Calculated properties

formula	symmetry	case	method	remark	⟨v_F⟩ [×10⁵ m/s]
L21 ScPd2Ga	-	r2SCAN structure	DFT-PBEsol	the lattice has imaginary phonons at 295 K in one or more functionals	6.47
Sc2Ni2Sn	P4/mbm	r2SCAN structure	DFT-r2SCAN	-	4.75
β-MgAgSb	P4/nmm	r2SCAN structure	r²SCAN + spin-orbit coupling	-	6.07
LaMgSi2	I41/amd	r2SCAN structure	LAK	-	6.79
Zr3O	R32	r2SCAN structure	r²SCAN + spin-orbit coupling	-	2.52
MgAu2Ga	P63/mmc	r2SCAN structure	DFT-r2SCAN	-	12.2
strontium triarsenide	C2/m	r2SCAN structure, axes c < b < a	LAK	without dispersion, so weakly bound layers or chains may lie too far apart; its Fermi surface is small, so slight doping could change this greatly	3.28
inverse perovskite Ca3TlN	-	r2SCAN structure	DFT-PBEsol	-	4.39